DFT results

When C14 ErMg2 is calculated with r²SCAN, the unscreened plasma frequency is 3.43 eV, the square root of the mean-square Fermi velocity is 3.68 ×10⁵ m/s, the ρ0λ product is 16.0 ×10⁻¹⁶ Ω m², the ωp,min is 3.27 eV, the plasma frequency along the direction where it is highest is 3.51 eV and the product of resistivity and electron mean free path along the most favourable axis is 15.3 ×10⁻¹⁶ Ω m².
We ran r²SCAN on Zr8Bi2S (C2/m) and found that its unscreened plasma frequency is 2.37 eV, its square root of the mean-square Fermi velocity is 2.78 ×10⁵ m/s, its ρ0λ product is 26.5 ×10⁻¹⁶ Ω m², its ωp,min is 1.78 eV, its plasma frequency along the direction where it is highest is 2.92 eV and its product of resistivity and electron mean free path along the most favourable axis is 19.3 ×10⁻¹⁶ Ω m².
When Sc2B3C2 (Cmmm) is calculated with r²SCAN, the unscreened plasma frequency is 4.73 eV, the square root of the mean-square Fermi velocity is 5.62 ×10⁵ m/s, the ρ0λ product is 13.1 ×10⁻¹⁶ Ω m², the ωp,min is 4.34 eV, the plasma frequency along the direction where it is highest is 5.29 eV and the product of resistivity and electron mean free path along the most favourable axis is 10.5 ×10⁻¹⁶ Ω m².
When Zr6TaZn5 (Immm) is calculated with r²SCAN, the unscreened plasma frequency is 2.58 eV, the square root of the mean-square Fermi velocity is 2.22 ×10⁵ m/s, the ρ0λ product is 17.4 ×10⁻¹⁶ Ω m², the ωp,min is 2.50 eV, the plasma frequency along the direction where it is highest is 2.62 eV and the product of resistivity and electron mean free path along the most favourable axis is 16.6 ×10⁻¹⁶ Ω m².
We ran r2SCAN+rVV10 on AuSn2Bi (Cmcm) and found that its unscreened plasma frequency is 5.63 eV, its square root of the mean-square Fermi velocity is 9.89 ×10⁵ m/s, its ρ0λ product is 16.6 ×10⁻¹⁶ Ω m², its ωp,min is 2.69 eV, its plasma frequency along the direction where it is highest is 7.62 eV and its product of resistivity and electron mean free path along the most favourable axis is 10.3 ×10⁻¹⁶ Ω m².
When Y2TaIr4Ga3 (P-4m2) is calculated with r²SCAN, the unscreened plasma frequency is 3.05 eV, the square root of the mean-square Fermi velocity is 3.48 ×10⁵ m/s, the ρ0λ product is 18.9 ×10⁻¹⁶ Ω m², the ωp,min is 2.46 eV, the plasma frequency along the direction where it is highest is 3.30 eV and the product of resistivity and electron mean free path along the most favourable axis is 15.9 ×10⁻¹⁶ Ω m².
When Pt4Ag (R-3m) is calculated with r²SCAN, the unscreened plasma frequency is 6.62 eV, the square root of the mean-square Fermi velocity is 4.52 ×10⁵ m/s, the ρ0λ product is 6.06 ×10⁻¹⁶ Ω m², the ωp,min is 4.65 eV, the plasma frequency along the direction where it is highest is 7.41 eV and the product of resistivity and electron mean free path along the most favourable axis is 4.84 ×10⁻¹⁶ Ω m².
When La8Sn3Bi3 (C2) is calculated with r2SCAN+rVV10, the unscreened plasma frequency is 1.55 eV, the square root of the mean-square Fermi velocity is 1.94 ×10⁵ m/s, the ρ0λ product is 43.8 ×10⁻¹⁶ Ω m², the ωp,min is 1.38 eV, the plasma frequency along the direction where it is highest is 1.70 eV and the product of resistivity and electron mean free path along the most favourable axis is 36.7 ×10⁻¹⁶ Ω m².